Simulation summary

Sr2HfSnO6 (I4/m) was studied in SevenNet-0 (machine-learned potential), where its E<sub>f</sub> equals -2.9 eV per atom.
orthorhombic FeCu<sub>4</sub>Se<sub>2</sub>S<sub>2</sub> (Fmm2) was studied in DFT-PBEsol, where its E<sub>f</sub> equals -0.2 eV per atom.
BaSr4Zn (P4/mmm) was studied in PET-OMAD-S (machine-learned potential), where its E<sub>f</sub> equals 0.0 eV per atom.
tetragonal Pt<sub>2</sub>Ag<sub>3</sub> (I4/mmm) was studied in SevenNet-0 (machine-learned potential), where its E<sub>f</sub> equals 0.0 eV per atom.
Within DFT-r2SCAN, La₂SeSTe₄ (Amm2, No. 38) (remark: doubtful: it includes the strain energy of another functional's geometry) is found to have an E<sub>f</sub> of -1.5 eV per atom.
Within MS1, monoclinic CuInGa<sub>3</sub> (P2<sub>1</sub>/m) (remark: doubtful: it includes the strain energy of another functional's geometry) is found to have an E<sub>f</sub> of 0.0 eV per atom.
Within vdW-DF3-opt2, tetragonal Cd<sub>4</sub>S<sub>2</sub>TeSe (I-4) is found to have an E<sub>f</sub> of -0.6 eV per atom.
Within DFT-r2SCAN, tetragonal CaSc<sub>4</sub>Ni<sub>5</sub> (P4/mmm) is found to have an E<sub>f</sub> of -0.4 eV per atom.